Simulation summary

Compound  Case  Functional  Remark  Activation energy relative to the separately adsorbed reactants [eV]
reaction Ru(cymene)(chd)* + O* → Ru(chd)* + cyclo[C(CH(CH3)2)CH(O)CHC(CH3)CHCH]* on Ru(0001)  chd: 1,3-cyclohexadiene, cymene: p-cymene  optB88-vdW//rev-vdW-DF2  the same calculation in rev-vdW-DF2 missed its lab check; only an estimate, as no saddle converged  1.50
reaction Ir(CH2CHCHCH2)(Cp)* + O* → Ir(cyclo[CCHCHCHCH])(CH2CHCHCH2)* + OH* on Ir(211)  -  rev-vdW-DF2  this method missed its lab check; the barrier may be far too high, as the path may not begin at the reactant's lowest pose  1.34
surface reaction CH2CH* + O* ⟶ C2H2* + OH* on the Mo(110) slab  -  RPBE//rev-vdW-DF2  a lower path, on which other bonds change too, may exist  1.34
C6H6* + O* → cyclo[CCHCHCHCHCH]* + OH* on the Rh(211) surface  -  rev-vdW-DF2  this method missed its lab check  1.32